Simulation summary

LDA + Kubo-Greenwood on PBEsol geometries gives bromine atoms randomly occupying copper lattice sites in Cu (space group Fm-3m) (5.8 defects per 100 lattice sites, static lattice, directionally averaged) a ρ0 of 50.3 uOhm cm and a residual electrical resistivity normalized by defect concentration of 8.7 μΩ cm per % of sites.
r2SCAN+rVV10 on r2SCAN geometries gives the recoil ejection of F from the surface of (111)-oriented Si slab terminated with one Cl per top atom and then given 7.8 F-for-Cl substitutions per nm² (outermost F atom with 1 F-Si bond to the surface, recoil along the outward surface normal, 1.15 nm² cell, 0 K) (remark: the same calculation in r2SCAN missed its lab check on differences between elements' cohesive energies) an energy cost of removing a neutral fluorine atom with all atomic positions fixed of 5.77 eV.
rev-vdW-DF2 gives an ordered monolayer of the sulfonic acid C6H6O3S (R-SO3H → RSO3* + ½ H2, R = phenyl) on adsorbate-free Ni(111) surface (surface density 3.85 molecules per nm², 2 in each cell) (remark: not checked against measurements) a SAM formation energy per molecule vs the unfunctionalized surface and gas-phase precursor (negative if exothermic) of -1.35 eV, a SAM formation energy per area vs the unfunctionalized surface and gas-phase precursor (favorable when negative) of -5.2 eV/nm² and a Φ_bare of 5.37 eV.
HSE06 predicts that In on Hf's site next to Zr on Hf's site in monoclinic HfO2 (space group P21/c) (charge 0, spin 1/2, about C1 symmetry, nucleus: Hf with 7 O at 2.07 to 2.18 Å, 2.07 Å from the atom with the most spin) has a Voronoi spin population of the atom of -0.017 electrons, a spin-up minus spin-down s occupation in the atom's PAW sphere of -0.001 electrons, an atomic p spin population ρp (PAW sphere) of -0.001 electrons and a Nd↑ − Nd↓ in the atom's PAW sphere of -0.017 electrons.
PBEsol gives the band of the bend of CH bonded to two C and Co (mixed with the skeletal bend at CH bonded to two C and Co; the 6th highest in wavenumber of 6 such; 5 modes per cell) at the reacting site after the step CoCp(CO)2 → Co(C5H5)(CO)* + CO* on bare ruthenium (0001) substrate (in-plane cell area of 1.0 nm²) (remark: not checked against measurements; the product may have lower forms) an infrared intensity I⊥ (per cell, field perpendicular to the surface plane) of 29 km/mol.
PBEsol gives the band of the O-H stretch of hydrogen-bonded OH bonded to three Mg (the higher in wavenumber of 2 such; one mode per cell) at the reacting site after the step O-H* + Hf(NMe2)4 → O-Hf(NMe2)3* + HNMe2 on hydroxylated MgO(111), with 13.1 bridging OH per nm² (0.9 nm² cell) (remark: not checked against measurements; the product may have lower forms; rough, from few k-points) an in-plane IR intensity per cell (x + y) of 270 km/mol.
HSE06 predicts that N on O's site near the interface of Al2O3 on Al0.25Ga0.75N(0001) (4.5 Å into the amorphous Al2O3 from interface 2, the N face, (000-1), of Al0.25Ga0.75N against Al2O3, at a site bonded to 3 Al) (remark: one site in one model) has a net magnetic moment (spin only) in charge state -1 of 0.00 μ_B, a closest-neighbor bond length of the N atom, to Al, charge state -1 of 1.828 Å and an IAO atomic charge of N for the defect in charge state -1 of -1.12 e.
r2SCAN predicts that a Ga atom (neighbours O at 1.80, 1.85, 1.85 and 1.91 Å; nearest metal Zn at 2.85 Å; 2.08 Å from the defect) at an O vacancy (charge +2; the missing O was bonded to 3 Ga and 1 Zn; nearest metals Ga at 2.1 Å, Ga at 2.3 Å, Ga at 2.3 Å, Zn at 2.4 Å and Ga at 3.0 Å) in amorphous In-Ga-Zn oxide (In:Ga:Zn = 1:3:2) (remark: such values missed their lab check; a learned potential made the glass; the sign means little, as η is near 1) has a ⁷¹Ga NMR quadrupolar coupling parameter C_Q of -21.8 MHz and an asymmetry parameter of the nuclear quadrupole interaction of 0.96.